Relaxed structures from a DFT study of Mo on Al's site near the interface of amorphous Al2O3 on amorphous InGaZnO4

They can include metastable forms and reference structures, such as a clean host or a free molecule. Learned potentials proposed many of the starting structures, and made any amorphous part.

A periodic cell (Al103Ga40In40MoO316Zn40, charge +2, net moment 1 μB), relaxed in HSE06:
540
Lattice="11 11 0 -11 11 0 0 0 25.6374" pbc="T T T"
Ga -2.622 3.921 0.191
O 7.607 9.167 0.154
O -3.435 9.493 0.21
O 0.195 9.912 0.208
O 0.314 20.875 0.173
Ga -2.657 14.731 0.286
In 2.6 3.941 0.472
In 2.631 14.897 0.492
O 5.809 7.041 0.616
O -5.309 7.216 0.632
Zn -4.084 11.248 0.676
Zn -7.422 11.537 0.68
Zn 3.58 11.454 0.716
In 3.578 7.647 0.938
Ga -5.301 5.306 1.044
In -1.493 19.987 0.974
O -1.954 5.392 1.115
In -7.406 7.495 1.067
O 1.351 7.77 1.141
In -1.634 9.071 1.061
O 5.774 14.145 1.096
Ga -5.367 16.194 1.103
O -2.015 16.308 1.076
In -0.014 17.078 1.146
O 1.403 18.681 1.111
O 3.801 5.464 1.179
In 0.013 6.143 1.21
Zn 8.075 12.172 1.218
O -5.244 14.205 1.171
O 3.852 16.371 1.294
O -1.823 2.78 1.514
Zn 0.102 2.859 1.634
O -7.653 9.789 1.571
O -7.954 13.203 1.646
O -1.907 13.668 1.615
Zn 0.002 13.866 1.63
O 0.375 0.923 1.697
O 3.182 9.79 1.659
O 0.385 11.932 1.746
O 3.118 13.154 1.705
Zn -9.522 9.618 1.802
Zn 1.332 9.664 1.85
O 0.963 4.453 2.199
O 8.832 10.609 2.198
O 0.947 15.442 2.182
O -5.245 11.282 2.307
Ga 5.565 12.97 2.438
O -1.412 7.573 2.548
O -2.25 10.596 2.472
O 5.458 11.159 2.542
O -1.344 18.521 2.494
Ga -5.239 13.093 2.578
O -4.619 5.563 2.83
Zn -2.577 5.837 2.934
O -4.667 16.505 2.866
Zn -2.584 16.786 2.929
O 4.282 7.694 2.994
O -6.712 7.682 3.084
Ga 10.366 11.239 3.065
Ga -0.685 11.306 3.095
O 7.331 12.755 3.121
Ga -8.179 13.008 3.447
Zn -2.185 2.877 3.505
O 0.314 9.726 3.527
In -6.744 9.864 3.459
Ga 2.81 12.978 3.503
Zn -2.184 13.848 3.516
O 0.385 20.696 3.452
In 4.138 9.849 3.551
O 0.971 6.679 3.667
O 1.067 17.697 3.691
O -3.87 13.034 3.807
O -6.431 13.647 3.905
O 4.615 13.649 3.898
Zn 4.993 15.659 3.923
Ga -0.257 18.942 3.926
Ga 1.323 4.846 3.989
Ga -0.32 7.97 3.975
In 7.18 10.839 4.026
Zn -6.029 15.651 4.032
Ga 1.357 15.858 3.967
Zn 2.823 7.09 4.11
In -3.64 10.897 4.146
O -8.133 11.321 4.103
O -1.737 4.532 4.245
In -4.997 7.32 4.297
In 5.952 7.293 4.259
O 2.816 11.362 4.311
O -1.71 15.53 4.261
Zn 2.883 18.094 4.277
O -0.928 1.446 4.398
O 1.605 2.975 4.385
O -4.993 9.379 4.411
O 1.608 14.008 4.383
O -0.928 12.459 4.5
O 3.176 5.173 4.554
O 5.908 9.323 4.582
O 3.215 16.159 4.573
O -3.139 17.863 4.914
O -3.121 6.897 5.021
Zn -9.413 10.166 5.032
O -8.056 8.816 5.126
O 2.87 8.752 5.092
Zn 1.503 10.118 5.067
O 8.683 10.068 5.301
O 6.216 15.16 5.438
O -2.275 10.063 5.522
Ga -5.325 13.38 5.525
O -4.843 15.175 5.546
Ga 5.564 13.447 5.569
Zn 0.121 2.954 5.705
Zn 0.082 13.982 5.681
O -0.426 19.128 5.708
O -0.389 8.115 5.769
O 6.609 11.995 5.788
O 0.84 4.91 5.899
O -4.45 11.858 5.949
O 0.832 15.942 5.887
In -2.783 15.989 5.944
In -2.771 4.996 5.956
O -5.964 6.84 6.138
O 5.031 6.786 6.106
In 2.771 4.055 6.399
In 9.678 11.533 6.36
In 2.734 15.082 6.414
In -2.423 19.228 6.44
In -1.263 11.542 6.504
In -2.367 8.226 6.597
O -6.893 13.33 6.599
O 4.054 13.332 6.607
Zn 0.264 6.542 6.741
O -10.254 10.746 6.688
Zn 0.231 17.573 6.719
O 0.79 10.742 6.767
In -7.154 8.313 6.935
In 3.848 8.269 6.872
O -1.331 2.591 6.959
O -1.305 13.6 7.046
Zn 2.659 11.933 7.057
Zn -8.285 11.954 7.139
O 1.469 2.549 7.214
O 4.157 10.387 7.215
O 1.447 13.565 7.198
O -6.885 10.41 7.306
O -1.668 17.334 7.322
Zn -5.384 5.448 7.429
O -1.629 6.293 7.37
Zn -5.377 16.386 7.392
In 6.336 10.836 7.526
O 1.709 7.69 7.62
O 1.687 18.723 7.608
O 7.037 8.836 7.711
In -4.64 10.819 7.691
O -3.62 4.446 7.779
O -3.968 8.811 7.825
O -3.582 15.433 7.79
Ga 0.797 9.299 7.945
Ga 0.792 20.345 7.915
O 3.975 4.501 8.023
O 8.398 11.41 8.046
O 3.988 15.501 8.005
O -2.572 11.414 8.179
In -2.924 13.562 8.527
In 8.066 13.553 8.454
O 6.055 12.872 8.578
Ga -6.595 13.721 8.567
Ga 4.38 13.714 8.569
O -0.884 9.046 8.675
O -4.929 12.886 8.653
O -0.886 20.091 8.658
In 0.241 3.028 8.843
In 0.225 14.023 8.836
Zn -2.475 5.513 9.012
O -6.83 8.337 9.028
O 4.188 8.323 8.963
Zn -2.458 16.532 8.99
Ga 3.888 10.222 9.108
O 3.32 12.147 9.067
O -7.685 12.186 9.142
Ga -7.139 10.234 9.199
O -5.097 6.126 9.312
O 5.912 6.128 9.272
O -9.05 9.793 9.348
O 1.986 9.768 9.341
O -0.055 1.114 9.578
O -1.588 3.778 9.594
Zn 2.267 7.608 9.576
In 6.288 8.162 9.568
O -0.037 12.103 9.591
O -1.57 14.815 9.642
Zn 2.232 18.6 9.575
In -4.729 8.154 9.666
O 5.704 10.363 9.706
O -5.325 10.388 9.797
In 9.352 10.895 9.883
O 1.677 3.899 10.03
In -1.636 10.93 10.02
O 1.664 14.903 10.024
Zn 1.683 11.513 10.13
Ga -1.025 18.914 10.139
O -2.674 7.047 10.239
Ga -1.015 7.895 10.173
Zn -9.361 11.515 10.179
O -2.693 18.081 10.199
Ga 4.702 5.302 10.365
O 0.502 6.94 10.434
O -6.467 14.442 10.377
O 4.504 14.432 10.371
Ga 4.684 16.295 10.393
O 0.466 17.92 10.387
Zn 6.146 12.184 10.493
O 8.089 12.476 10.524
Zn -4.872 12.249 10.562
O -2.92 12.517 10.597
O 3.224 6.439 10.773
O 3.204 17.439 10.774
Ga 2.882 3.01 11.181
Ga 2.859 14.034 11.206
O -1.245 9.366 11.332
O -1.262 20.39 11.288
In 1.248 5.352 11.623
In 1.178 16.323 11.606
In -1.83 2.829 11.694
O -8.829 12.425 11.748
O 2.197 12.414 11.713
In -1.808 13.857 11.74
O 3.376 9.342 11.869
O -7.626 9.376 11.875
Zn -3.459 17.276 11.947
O -5.569 5.934 12.046
O 5.447 5.939 12.029
Zn -3.464 6.259 11.973
Ga -6.789 7.523 11.996
Ga 4.232 7.519 11.999
O -5.115 8.487 11.961
O 5.885 8.5 11.954
O -0.116 3.796 12.199
O 5.292 12.199 12.202
O -5.749 12.223 12.25
O -0.033 14.652 12.279
O -2.899 4.499 12.399
Zn -6.008 10.336 12.425
Zn 4.979 10.329 12.41
O -2.866 15.536 12.412
O 2.864 4.248 12.507
O 2.844 15.274 12.527
O -0.85 1.16 12.807
O -0.886 12.079 12.784
Ga 0.933 12.278 13.03
Ga 0.971 1.274 13.117
Ga -1.197 8.912 13.123
Ga -1.207 19.926 13.068
O -2.7 7.745 13.225
O -2.703 18.749 13.198
Ga 2.273 9.086 13.335
Zn 4.376 4.884 13.424
Ga -8.716 9.122 13.363
O 0.543 19.278 13.43
O 3.26 7.344 13.54
O 0.55 8.223 13.46
Zn 4.361 15.899 13.46
O 3.27 18.365 13.537
O 0.578 16.604 13.633
Ga 6.691 8.445 13.738
Ga -5.054 13.04 13.703
Ga 5.954 13.029 13.664
O 0.753 5.538 13.777
Ga -4.311 8.433 13.77
O -3.205 13.189 13.783
O 7.802 13.189 13.788
O 1.512 10.735 13.882
Al -0.001 3.985 13.95
O -9.489 10.748 13.97
O -5.11 14.844 14.036
O 5.874 14.822 14.034
Al -3.247 4.059 14.071
O -4.744 10.183 14.084
O 6.245 10.185 14.081
Al 0.082 14.982 14.072
Al -3.232 15.06 14.068
O 0.971 2.587 14.374
O 1.016 13.499 14.352
O 9.482 9.938 14.548
O -1.468 9.932 14.606
Al 0.66 17.966 14.642
Al 0.7 6.955 14.717
In -1.688 12.063 14.783
In 9.309 12.062 14.78
O -1.533 3.855 14.863
O -1.546 14.805 14.864
O -3.516 5.583 15.05
O -7.906 9.223 15.142
O 3.088 9.225 15.137
O -3.517 16.569 15.068
O -5.227 7.615 15.247
O 5.744 7.614 15.212
O 4.138 5.691 15.347
Al -7.354 7.504 15.347
Al 3.679 7.513 15.334
O -5.671 12.447 15.382
O 5.343 12.459 15.358
O 4.154 16.705 15.367
O -0.767 7.221 15.628
Al 1.921 10.456 15.6
O -0.793 18.218 15.59
Al -9.074 10.411 15.716
Al -4.804 10.931 15.682
Al 6.196 10.942 15.668
O 1.98 17.758 15.745
O 3.076 3.362 15.818
O 3.109 14.401 15.839
Al -5.162 16.671 15.828
Al -5.142 5.727 15.854
O 2.01 6.774 15.873
Al -1.172 19.959 15.978
Al 1.386 2.501 16.129
Al 2.496 5.005 16.076
Al -2.343 6.49 16.072
Al -1.126 8.962 16.051
Al 1.449 13.519 16.089
O 0.697 15.259 16.083
Al 2.476 16.045 16.097
Al -2.344 17.481 16.069
O -3.161 11.331 16.218
O 7.839 11.305 16.227
O -8.774 11.983 16.333
O 2.272 11.972 16.326
O 0.696 4.229 16.383
O 8.208 8.242 16.356
O -2.762 8.259 16.381
O 0.501 9.67 16.404
Al -6.401 13.742 16.425
Al 4.659 13.794 16.39
O 0.415 20.655 16.425
O -0.517 1.846 16.47
O -0.447 12.868 16.489
Al -1.168 3.567 16.692
Al -1.158 14.572 16.672
O -5.456 9.752 16.81
O 5.547 9.771 16.812
O -5.252 15.094 16.786
O 5.786 15.137 16.798
Al 6.523 8.217 16.892
Al -4.44 8.243 16.951
O -2.047 5.149 17.218
O -2.068 16.142 17.234
O -7.036 7.663 17.296
O 4.008 7.667 17.314
O -2.908 13.817 17.298
O 8.083 13.814 17.266
O -4.282 6.419 17.382
O -4.356 17.412 17.37
Al -3.726 15.325 17.636
Al -3.682 4.346 17.653
O -8.301 10.14 17.705
O 2.612 5.129 17.845
Al -6.817 9.312 17.837
O 2.816 10.197 17.836
Al -3.076 12.146 17.785
Al 7.97 12.153 17.763
Al 4.236 9.296 17.876
O -6.706 12.913 17.935
O 4.38 12.956 17.906
O 2.539 16.214 17.865
O 1.516 2.508 18.114
Al 1.04 9.616 18.109
Al 2.713 12.081 18.141
O 1.588 13.586 18.054
Al 0.942 20.569 18.141
Al 2.673 6.828 18.172
Al -8.375 12.028 18.173
Al 2.741 17.879 18.341
Al 1.101 4.283 18.44
O -0.71 3.481 18.543
O -0.643 14.52 18.486
O 1.45 7.986 18.585
O -0.721 9.082 18.638
O -4.489 11.524 18.643
Al -0.085 12.79 18.593
Al 1.184 15.301 18.645
O 1.371 18.931 18.577
Al -0.138 1.759 18.735
O -4.185 8.527 18.724
O 6.756 8.547 18.671
O 6.544 11.564 18.659
O -1.639 11.794 18.748
O -0.802 20.079 18.714
O 0.15 5.774 18.763
O 0.913 11.237 18.842
O -10.15 11.185 18.883
O 9.271 11.73 18.875
O 0.148 16.744 18.92
Al -1.486 5.074 19.225
Al -3.715 6.823 19.172
Al -1.5 16.057 19.194
Al -3.796 17.829 19.157
Al -0.197 7.422 19.306
O -3.648 15.829 19.336
O -2.055 17.817 19.332
Al -0.29 18.426 19.317
O -3.465 4.786 19.358
O -1.972 6.872 19.42
Al -5.866 12.479 19.464
Al 5.192 12.589 19.472
O -6.429 9.339 19.617
Al 6.434 10.068 19.666
Al -1.483 10.297 19.667
O 3.398 6.583 19.816
O 4.662 9.294 19.782
Al -4.585 9.977 19.799
Al 9.38 10.194 19.793
O -7.631 11.847 19.885
O 3.468 11.987 19.886
O 3.486 17.748 19.944
O 1.751 4.223 20.294
O -5.018 6.42 20.318
O 1.913 15.246 20.348
O 0.466 12.957 20.423
O -4.971 13.781 20.419
O 6.071 13.836 20.447
O 0.385 1.864 20.508
O 5.983 6.603 20.484
O -2.966 10.209 20.529
Al 4.554 7.634 20.588
Al -6.126 7.776 20.72
O 7.862 9.765 20.66
Al 0.98 11.273 20.714
O -8.979 9.73 20.839
O 2.182 9.916 20.831
Al -10.095 11.152 20.756
Al -4.813 15.607 20.763
Al 6.217 15.682 20.804
O -1.09 4.793 20.936
Al 2.973 5.282 20.905
Al -7.266 10.422 20.941
O -5.396 11.344 20.878
O 5.675 11.318 20.922
O -1.223 15.677 20.918
O 0.506 7.317 21.026
Al 3.872 10.634 20.965
Al 2.999 16.473 21.046
O 0.105 18.444 21.043
O -0.47 10.315 21.08
O 10.336 10.402 21.206
O -4.767 8.793 21.438
Al 1.255 2.975 21.463
Al 1.355 13.99 21.473
O 4.453 4.534 21.552
O 4.431 15.582 21.615
Al 1.68 8.484 21.743
Al -4.371 12.648 21.781
Al 6.766 12.814 21.842
Al 0.109 16.728 21.791
Al 1.676 19.146 21.772
Al 0.23 5.692 21.874
O 3.51 8.054 21.984
O -7.361 8.29 21.98
Al -3.396 9.631 22.139
O 1.87 17.27 22.141
O -2.607 2.652 22.182
O -2.714 13.329 22.233
O -3.751 5.004 22.295
O -3.802 15.797 22.261
Al -2.047 4.361 22.383
O 2.217 5.877 22.405
Al 7.759 9.869 22.44
O -8.307 13.441 22.438
Al -2.093 15.163 22.374
O 0.993 11.554 22.525
O 2.765 13.442 22.473
O -9.972 11.431 22.553
O 0.478 14.949 22.625
O 0.46 3.958 22.665
O -7.117 10.937 22.73
O 3.814 10.863 22.767
Al -0.404 10.314 22.886
O 7.617 11.532 22.864
Al -6.844 14.315 22.852
Al 4.207 14.383 22.905
O -1.113 6.025 23.045
O -1.91 9.105 22.964
O -3.973 11.12 23.014
Al -0.333 21.238 22.976
O -5.377 13.368 23.09
O 5.722 13.509 23.112
O -1.149 16.866 23.074
O 6.254 9.338 23.216
O -1.839 20.086 23.169
Al 3.404 6.882 23.347
O 0.783 8.954 23.258
Al -8.503 11.849 23.293
Al 2.471 11.88 23.332
O 0.821 19.827 23.276
O -5.965 6.47 23.576
Al -6.833 7.941 23.611
Al -4.41 5.814 23.717
O 5.072 6.495 23.68
Al -1.716 7.497 23.741
Al -5.633 10.865 23.709
Al 8.702 12.725 23.726
Al -4.427 16.624 23.683
Al -1.654 18.388 23.731
Al -2.326 12.702 23.858
Al 5.021 10.446 23.977
O -3.363 17.985 24.032
O -1.622 3.665 24.221
O -3.409 7.226 24.163
O -5.626 9.159 24.218
O -1.013 11.545 24.166
O 10.064 11.602 24.227
O -1.667 14.515 24.19
Al 0.127 14.901 24.318
Al 0.144 3.918 24.364
O 2.562 7.627 24.646
O -6.929 14.508 24.609
O 4.069 14.448 24.66
O 2.868 19.026 24.762
Mo 6.387 8.238 24.958
Al 0.95 8.364 25.011
O -8.81 11.526 24.953
O 2.138 11.492 24.976
Al 5.7 13.488 24.991
Al -5.271 13.659 24.994
Al 1.098 19.344 24.993
O 4.731 9.097 25.128
O 5.09 11.785 25.108
O -4.317 15.499 25.065
O -4.241 4.749 25.158
O 1.008 5.137 25.245
O -0.76 7.667 25.214
Al -4.452 8.249 25.183
O -5.804 11.835 25.198
O -3.493 12.95 25.189
O 7.582 13.055 25.157
O 1.038 16.086 25.219
O -0.676 18.575 25.203
O 0.684 2.574 25.346
O 0.59 13.543 25.341
Al 0.485 0.744 25.474
Al 0.434 11.726 25.506
